DFT results

1. ordered Cd0.25Hg0.5Zn0.25Te in P-42m: DFT-HSE06 calculated widest gap near the Fermi level 0.861 eV, calculated gap between filled and empty levels 0.861 eV
2. TaNb3Ru12 in Im-3m: DFT-PBEsol formation energy -0.14 eV/atom
3. SnZn4Au3Sr2 in P-4m2: HISS density of states within about 0.4 eV of the Fermi level 0.361 states/eV per atom
4. GaMoO4F in P4/nmm, (100) surface, 10.2 Å film: DFT-r2SCAN electron affinity 4.81 eV
5. In4AuSb in R-3m, (11-20) surface, 4.6 Å film: DFT-HSE06 (remark: doubtful) density of states within about 0.2 eV of the Fermi level 0.358 states/eV per atom
6. Be2MgN2 in P-3m1, (10-11) surface, 11.4 Å film: HISS calculated smallest direct gap 4.140 eV
7. Mg2Al2S2Se3 in P-3m1, sheet, 1 layer: r2SCAN+rVV10 ionization potential 5.05 eV
8. ordered Hf0.75Ti0.25SSe in Pm, two-dimensional structure, 1 layer: rVV10 formation energy -1.33 eV/atom
9. Ru3Cu2O8 in C2/m: DFT-r2SCAN density of states within about 0.4 eV of the Fermi level 0.472 states/eV per atom, spin polarisation near the Fermi level -35.80 %, largest spin moment on one atom 1.161 μB
10. Mo5W2Ta in I4/mmm, neutral missing tungsten atom (VW), 32-atom cell: DFT-PBEsol density of states within about 0.4 eV of the Fermi level 0.602 states/eV per atom
11. PdBaCl4 in Pbcn, (010) surface, 6.2 Å film: DFT-HSE06 mean distance to the nearest neighbour 2.438 Å, distance between the film's outermost nuclei 4.130 Å, shortest distance between two atoms 2.314 Å
12. Pt3Mn2Ti in Cmmm: r2SCAN+SOC (remark: not the ground state; doubtful) density of states within about 0.4 eV of the Fermi level 0.509 states/eV per atom, largest spin moment on one atom 4.001 μB, largest orbital moment on one atom, in size 0.025 μB
13. FeCaSrBaO6 in F-43m, potassium substitutional on calcium (KCa), 1 in 4: DFT-r2SCAN spin polarisation near the Fermi level -49.99 %, largest spin moment on one atom 2.467 μB
14. calcium stannate in R-3, platinum substitutional on calcium (PtCa), 1 in 6: MGGAC net spin moment of the cell 2.013 μB, largest spin moment on one atom 1.474 μB
15. AlSc4N3 in P6_3/mmc: DFT-HSE06 density of states within about 0.4 eV of the Fermi level 0.181 states/eV per atom, shear modulus (Hill average) 114.0 GPa, Young's modulus (Hill average) 272.2 GPa, elastic constant C11 316.8 GPa, elastic constant C12 85.21 GPa, elastic constant C13 58.40 GPa
16. Mg3TiTa3N8 in R-3m, neutral N vacancy (6-fold site), 30-atom cell, from the pure elements: r2SCAN+SOC formation energy 3.91 eV
17. ordered Hf0.75Zr0.25S1.75Se0.25 in P3m1, neutral missing sulfur atom (VS) (site 4 of 7), 36-atom cell, from the pure elements: rVV10 formation energy 4.09 eV
18. rhombohedral BaBiO3 in R-3, Se substituting for Bi (site 2 of 2), 1 in 6: MS0 (remark: doubtful: it includes the strain energy of another functional's geometry) substitution energy 0.76 eV
19. V2MnBr6 in C2/m, neutral Br vacancy (next to 1 Mn and 2 V), 27-atom cell: r2SCAN+rVV10 (remark: not the ground state) net spin moment of the cell 34 μB, largest spin moment on one atom 4.634 μB
20. ordered Cd0.8Zn0.2S in Imm2, (100) surface, 6.1 Å film: SG4 calculated smallest direct gap 1.891 eV
21. YAu4 in C2/m, (100) surface, 10.0 Å film: DFT-HSE06 calculated band gap 0.00 eV
22. CaBa5 in Amm2: DFT-r2SCAN lattice constant a 7.251 Å, lattice constant b 4.384 Å, lattice constant c 23.16 Å, density 3.278 g/cm³, mean distance to the nearest neighbour 4.330 Å, shortest distance between two atoms 4.300 Å
23. β-sodium azide, (11-20) surface, 10.9 Å film: DFT-HSE06 calculated smallest direct gap 5.240 eV
24. Ru2NbTi in P4/mmm, (110) surface, 4.3 Å film: DFT-r2SCAN work function 4.35 eV
25. Ag3AuSe2 in R32, (10-10) surface, 4.2 Å film: DFT-PBEsol mean distance to the nearest neighbour 2.548 Å, distance between the film's outermost nuclei 2.917 Å, shortest distance between two atoms 2.405 Å
26. AcOH in F-43m: MACE-MPA-0 (machine-learned potential) formation energy -2.24 eV/atom
27. ordered InP0.5As0.5 in Cm, neutral missing phosphorus atom (VP) (site 2 of 4), 32-atom cell, from the pure elements: r2SCAN+SOC (remark: doubtful: it includes the strain energy of another functional's geometry) formation energy 2.76 eV
28. WMo5N6 in R32, neutral Mo vacancy (site 3 of 3), 48-atom cell: DFT (LDA) density of states within about 0.4 eV of the Fermi level 0.496 states/eV per atom
29. YScInN3 in Pmmn, (010) surface, 7.1 Å film: SCAN+rVV10 ionization potential 3.98 eV
30. yttrium disilicide in P6/mmm, rhenium substitutional on yttrium (ReY), 25% Re: DFT-PBEsol density of states within about 0.4 eV of the Fermi level 0.416 states/eV per atom
31. La8AgCu2 in C2/m: DFT-r2SCAN lattice constant a 18.88 Å, lattice constant b 5.278 Å, lattice constant c 7.132 Å, density 6.621 g/cm³, mean distance to the nearest neighbour 2.968 Å, β of the conventional cell 108.2 °
32. MoAs2 in C2/m: GAM density of states within about 0.2 eV of the Fermi level 0.354 states/eV per atom